Simulation summary

A (2 1 0)-oriented surface of MgNiP in Pnma, no. 62 was studied in RPBE, where its RPBE energy barrier for dissociative chemisorption of H2O(g) equals 0.05 eV, its ΔE‡(H2O* dissociation, RPBE) equals 0.66 eV, its RPBE transition-state energy for H2O dissociation equals 0.05 eV, its ΔE_ads of undissociated H2O at the RPBE level equals -0.61 eV and its dissociative chemisorption energy of H2O with fragments on neighbouring sites at the RPBE level equals -0.61 eV.